{"formula": "MnSnVO6", "sg": "P21/c", "xc": "r2SCAN+U", "cell volume per atom [Å³/atom]": 12}
{"formula": "TeSO", "sg": "P-1", "xc": "r2SCAN+rVV10", "cell volume per atom [Å³/atom]": 22}
{"formula": "Sc5C2", "sg": "P-3m1", "xc": "r2SCAN", "cell volume per atom [Å³/atom]": 19}
{"formula": "Ba5LaRu2Nb8O30", "sg": "P4/m", "xc": "r2SCAN", "cell volume per atom [Å³/atom]": 14}